Simulation summary

| compound | symmetry | case | theory | remark | result |
|---|---|---|---|---|---|
| vanadium chromium selenide V3CrSe8 | R-3m | isolated sheet, 2 layers | HSE06 | doubtful: the cells may be in different spin or electronic states, so their differences needn't come from the stated change | density of states within about 0.2 eV of the Fermi level 0.188 states/eV per atom; spin polarisation near the Fermi level 46.40 %; largest spin moment on one atom 2.939 μB |
| calcium nickel copper silicide Ca2Ni3CuSi2 | P3m1 | (11-20) surface plane, 6.0 Å film | r2SCAN | - | density of states within about 0.2 eV of the Fermi level 0.572 states/eV per atom |
| intermetallic HfAg | - | thin film exposing the (001) face, about 13 Å thick | PBEsol | - | density of states within about 0.2 eV of the Fermi level 0.920 states/eV per atom |
| intermetallic Ba2PtAl2 | R-3m | - | PBEsol | - | density of states within about 0.2 eV of the Fermi level 1.072 states/eV per atom; elastic constant C11 88.83 GPa; elastic constant C12 33.91 GPa; elastic constant C13 3.22 GPa; elastic constant C33 28.71 GPa; elastic constant C44 -7.40 GPa |
| intermetallic Mg4MnPd5(110) slab | P4/mmm | 6.4 Å film | HSE12s | not the ground state; doubtful | density of states within about 0.2 eV of the Fermi level 0.439 states/eV per atom |
| intermetallic Fe3Ni4 | Immm | - | PBEsol | - | density of states within about 0.2 eV of the Fermi level 0.820 states/eV per atom; spin polarisation near the Fermi level -49.47 %; shear modulus (Hill average) 101.6 GPa; Young's modulus (Hill average) 262.9 GPa; largest spin moment on one atom 2.611 μB; Poisson's ratio (Hill average) 0.294 |
| intermetallic Ba5AuAg4(110) slab | P4/mmm | 11.3 Å film | r2SCAN | - | density of states within about 0.2 eV of the Fermi level 0.998 states/eV per atom |
| Zr4Mn | I4/m | (101) surface, 8.9 Å film | r2SCAN | - | density of states within about 0.2 eV of the Fermi level 1.009 states/eV per atom |
| Pt2ZnSi2 | C2/m | (110) surface, 12.4 Å film | r2SCAN | - | density of states within about 0.2 eV of the Fermi level 0.243 states/eV per atom |
| intermetallic NbPt2Pd6(001) slab | C2/m | 5.9 Å film | HSE06 | - | density of states within about 0.2 eV of the Fermi level 0.595 states/eV per atom |
| Fe8Al2Si | C2/m | (100) surface, 15.0 Å film | HISS | - | density of states within about 0.2 eV of the Fermi level 0.248 states/eV per atom; spin polarisation near the Fermi level 5.02 %; largest spin moment on one atom 3.232 μB |
| Y4AuCu2Zn | R-3m | - | BLYP | - | density of states within about 0.2 eV of the Fermi level 0.666 states/eV per atom |
| Ba2Ir2BGe2 | C2/m | - | r2SCAN+SOC | - | density of states within about 0.2 eV of the Fermi level 0.336 states/eV per atom |
| Zr2IrP | P21/m | - | r2SCAN | - | density of states within about 0.2 eV of the Fermi level 0.634 states/eV per atom |
| La4SnSe3 | I4/mmm | - | vdW-DF-C09 | - | density of states within about 0.2 eV of the Fermi level 0.460 states/eV per atom |
| intermetallic AuAg4In | Cmmm | - | HSE12 | - | density of states within about 0.2 eV of the Fermi level 0.236 states/eV per atom |